DFT results

AlPSiS in P3m1 | r²SCAN+D3(BJ) | formation energy from the elements: -0.62 eV atom⁻¹
CdInAsTe in R3m | hybrid DFT (HSE06) | formation energy from the elements: -0.43 eV atom⁻¹